First-principles data

r2SCAN predicts that a C dangling bond (backed by three C) with added H near the interface of SiO2 on diamond(111) (0.9 Å into the diamond from interface 2) (remark: one site in one model; a lower structure may be missing; not checked against measurements) has a binding energy (positive if bound) relative to interstitial H 3.0 Å into the diamond (Fermi level at the VBM of diamond) of 6.00 eV, a binding energy (positive if bound) relative to interstitial H 3.0 Å into the diamond (Fermi level at mid-gap of diamond) of 6.95 eV and a binding energy (positive if bound) relative to interstitial H 3.0 Å into the diamond (Fermi level at the CBM of diamond) of 4.27 eV.